Computed values

At the detailed balance with unit sticking on optB88-vdW//rev-vdW-DF2 level, MoO2Br2 adsorbed on the Mo (110) facet (remark: the same calculation in rev-vdW-DF2 missed its lab check on binding energies) shows a log10 k_des(200 °C) in s⁻¹ of -38.3, a log10 k_des(300 °C) in s⁻¹ of -28.5 and a log10 k_des(400 °C) in s⁻¹ of -21.6.